Calculated properties

crystal & symmetry & system & functional & remark & result \\
\hline
Mg5Pd2 & P63/mmc & - & r2SCAN & - & shear modulus 27 GPa; Young's modulus 72 GPa \\
Li3YMg4 & Im-3m & - & r2SCAN & - & volume 24.1 Å³ per atom \\
RaCaDy4O8 & Pmc21 & - & PBE0 & without LO-TO splitting & top optical phonon 638 cm⁻¹ \\
Nb2SbO6F & Imma & - & G0W0 with spin-orbit coupling & - & computed band gap 3.16 eV \\
ZrNb2C2 & R-3m & spin-orbit: if heavy & r2SCAN & - & phonon-limited resistivity at 300 K along the best direction in r2SCAN, with any correction for spin-orbit coupling 16.98 μΩ cm; ratio of the highest to the lowest resistivity by direction in r2SCAN, with any correction for spin-orbit coupling 1.24; phonon-limited resistivity at 77 K by Ziman's formula in r2SCAN, with any correction for spin-orbit coupling 1.54 μΩ cm; rise of the phonon-limited resistivity with temperature at 300 K 0.459 % per K; Drude lifetime of the electrons at 300 K in r2SCAN, with any correction for spin-orbit coupling 20.2 fs; plasma energy in r2SCAN, with any correction for spin-orbit coupling 3.65 eV \\
Dy2GeBr2 & P-3m1 & - & r2SCAN+rVV10 & - & largest acousto-optic figure of merit for longitudinal sound 3963.63 10⁻¹⁵ s³/kg; largest Brillouin figure n⁷p²/ρv 22345 10⁻⁹ m² s/kg; change of the mean refractive index with pressure 142.09 10⁻³ per GPa; largest stress-optic coefficient 206.91 per TPa \\
FeVMoO7 & P-1 & - & r2SCAN+U & - & density 3.63 g/cm³; energy above competing phases 7 meV/atom \\
In5Se8 & F-43m & - & r2SCAN & - & density 5.65 g/cm³; energy above competing phases 74 meV/atom; cohesive energy 3.07 eV/atom; states at Fermi level 0.74 per eV per atom \\